Compound, Symmetry, Method, Mean atoms-in-molecules (AIM) basin volume for Nb [Å³], Mean atoms-in-molecules (AIM) basin volume for Cr [Å³], Mean atoms-in-molecules (AIM) basin volume for C [Å³], Mean atoms-in-molecules (AIM) basin volume for P [Å³]
Nb4Cr2C3P3, C2/c, DFT (r2SCAN), 11.9, 9.1, 11.7, 18.0